Calculated properties

hafnium zirconate (space group P-4m2), under +2.25% shear between [001] and [110] by optB88-vdW -> calculated band gap 4.33 eV
Hf2SnO6 (space group P-3m1) by DFT (r2SCAN) -> volume 10.8 Å³ per atom
Ge2ZrTiO6 (space group Fm-3m) by DFT-PBE (remark: without LO-TO splitting) -> top optical phonon 857 cm⁻¹
Hf5CN4 (space group C2/m), -0.5% [010] uniaxial strain by DFT-PBE -> longest distance from Hf to its first shell of neighbours 2.310 Å, mean transverse strain 0.127 %
ZrNbN2 (space group P-6m2) by PW91 -> density of states within about 0.2 eV of the Fermi level 0.395 states/eV per atom, mean Fermi velocity 4.156 10⁵ m/s
SnSi3C2Ge2 (space group Amm2), external pressure of 1.5 GPa by DFT-PBEsol -> longest distance from Si to its first shell of neighbours 2.026 Å, change in volume -1.356 %
GeSi3 (space group P3m1), external pressure of 0.5 GPa by DFT-PBEsol -> lattice constant a 3.864 Å, lattice constant c 6.382 Å, density 3.157 g/cm³, mean distance to the nearest neighbour 2.366 Å, shortest distance from Si to its first shell of neighbours 2.361 Å, longest distance from Si to its first shell of neighbours 2.413 Å
CuGaSSe (space group Cc), +1.2% biaxial strain in the (100) plane by DFT-PBE -> lattice constant a 7.826 Å, lattice constant b 7.932 Å, lattice constant c 6.803 Å, density 4.738 g/cm³, mean distance to the nearest neighbour 2.365 Å, shortest distance from Se to its first shell of neighbours 2.461 Å
Hf2TaCN2 (space group Pm) by PET-MAD-S 1.6 (machine-learned potential) -> lowest optical phonon at the zone centre (negative if imaginary) 93.76 cm⁻¹
Mg4CdZnAs4 (space group Pm), under biaxial strain of -1% in the (100) plane by DFT-PBEsol -> hole mass (harmonic mean over directions) 0.236 m_e, energy relative to the unstrained cell 1.423 meV/atom, mean in-plane stress, positive in tension -1.049 GPa
Mg2WB6 (space group P6/mmm) by DFT-PBEsol -> lattice constant a 3.011 Å, lattice constant c 10.48 Å, density 5.997 g/cm³, mean distance to the nearest neighbour 1.969 Å
Sn2SiC (space group R3m) by r2SCAN+rVV10 -> lattice constant a 3.628 Å, lattice constant c 20.92 Å, density 5.798 g/cm³, mean distance to the nearest neighbour 2.143 Å, shortest distance from Si to its first shell of neighbours 1.815 Å, longest distance from Si to its first shell of neighbours 1.815 Å
Mn2NCl (space group P3m1) by AM05 -> net moment 0.70 μB per atom
MnCoNi (space group P3m1), under biaxial strain of +1.5% in the (0001) plane by WC (remark: doubtful) -> net moment 0.34 μB per atom
Mn2SSe (space group R-3m), +1.2% biaxial strain in the (11-20) plane by MACE-MPA-0 (machine-learned potential) (remark: not the ground state) -> energy relative to the unstrained cell 1.702 meV/atom, mean in-plane stress, positive in tension 1.210 GPa
iron platinum (space group R-3m) by DFT-PBEsol -> density 15.40 g/cm³, mean distance to the nearest neighbour 2.659 Å, lattice constant a 2.690 Å, lattice constant c 12.95 Å, mean distance from the Fe site to its 12 nearest neighbours 2.675 Å [observed: FePt (tetraferroplatinum, tetragonal, P4/mmm): density = 15.16 g/cm³]
CdHgSSe (space group R3m) by PET-OMat-S (machine-learned potential) -> volume 28.4 Å³ per atom
W2GeSi3 (space group Amm2), under biaxial strain of -1.5% in the (001) plane by MACE-MPA-0 (machine-learned potential) -> volume 13.6 Å³ per atom
Hf2NbN3 (space group I4/mmm) by DFT (r2SCAN) -> density of states within about 0.2 eV of the Fermi level 0.304 states/eV per atom
In2GaAs3 (space group I-4m2) by PET-OMAD-S (machine-learned potential) -> volume 26.4 Å³ per atom
Sn2GeTe3 (space group P-3m1) by WC -> calculated band gap 0.00 eV
ZrMn9In2 (space group P4/mbm) by DFT-PBE -> energy of formation 0.09 eV per atom
Na3Cr3GeO8 (space group P2/m), -1% [010] uniaxial strain by DFT-PBEsol -> calculated band gap 1.48 eV
Ba3Ni4Ga4 (space group I-43m) by DFT-PBE -> largest spin moment on one atom 0.000 μB